[PET-OMat-S (machine-learned potential)] GaAlN2 (space group Pmc21): lowest zone-center optical phonon frequency (negative if imaginary) = 142.3 cm-1
[LDA] niobium(IV) selenide (NbSe₂), sheet: lowest zone-center optical phonon frequency (negative if imaginary) = 131.6 cm-1
[rVV10] Pb3ZnO4 (space group P4/mmm): lowest zone-center optical phonon frequency (negative if imaginary) = -233.9 cm-1
[PBE] IrCoGe2 (space group P21): lowest zone-center optical phonon frequency (negative if imaginary) = 85.91 cm-1
[PBE] AlCu (space group #123), biaxially strained by -1% in the (110) plane: lowest zone-center optical phonon frequency (negative if imaginary) = 224.0 cm-1
[PBEsol] NaCuCdTe₂ (space group #115): lowest zone-center optical phonon frequency (negative if imaginary) = 38.65 cm-1
[PET-OMAD-S (machine-learned potential)] Ge₂Bi₂STe₄ (space group #8): lowest zone-center optical phonon frequency (negative if imaginary) = -137.0 cm-1
[PET-MAD-S 1.6 (machine-learned potential)] C11b Hf₂Cu: lowest zone-center optical phonon frequency (negative if imaginary) = 125.1 cm-1
[PET-OMAD-S (machine-learned potential)] GeSn₂C₃ (space group #12): lowest zone-center optical phonon frequency (negative if imaginary) = 39.18 cm-1
[r2SCAN] Hf3GeO8 (space group P-43m): lowest zone-center optical phonon frequency (negative if imaginary) = 104.2 cm-1, one-third of the trace of the high-frequency dielectric tensor = 4.582, long-wavelength refractive index n∞ averaged over polarisation directions = 2.141, optical anisotropy Δn (ne − no) = 0.000
[PBEsol] K₃NaS₂O₈ (space group #164), under biaxial strain of +2.4% in the (101̄0) plane, other dimensions fixed: lowest zone-center optical phonon frequency (negative if imaginary) = 36.76 cm-1, one-third of the trace of the high-frequency dielectric tensor = 2.319, long-wavelength refractive index n∞ averaged over polarisation directions = 1.523; vs measured: unstrained K3NaS2O8 (glaserite, P-3m1): refractive index = 1.491 (at 589 nm, in the basal plane)
[PBE+D3(BJ)] MoSSe (space group P-6m2), +1.6% biaxial strain in the (0001) plane: lowest zone-center optical phonon frequency (negative if imaginary) = 30.78 cm-1
[PBEsol] Zr₂SiN₃ (space group #164): lowest zone-center optical phonon frequency (negative if imaginary) = 146.4 cm-1
[MACE-MPA-0 (machine-learned potential)] GaSc₂N₃ (space group #164): lowest zone-center optical phonon frequency (negative if imaginary) = 104.0 cm-1
[PBE] zinc germanium dinitride (ZnGeN₂) (space group #156), same cell size and shape as ZnSiN₂: lowest zone-center optical phonon frequency (negative if imaginary) = 105.8 cm-1
[r2SCAN] half-Heusler ScAuSn (space group #216), uniaxially strained by -1.5% along [001]: lowest zone-center optical phonon frequency (negative if imaginary) = 151.3 cm-1